Simulation summary

vdW-DF-C09 predicts that Hf2ZrSnO8 [P1] (+2.4% uniaxial strain along [001]) (remark: doubtful) has a hole mass (harmonic mean over directions) of 2.411 m_e.
PBEsol predicts that In2GaAlS6 [Cm] (+3% biaxial strain in the (010) plane, other dimensions held) has a hole mass (harmonic mean over directions) of 0.724 m_e, an energy relative to the unstrained cell of 8.348 meV/atom and a mean in-plane stress, positive in tension of 2.101 GPa.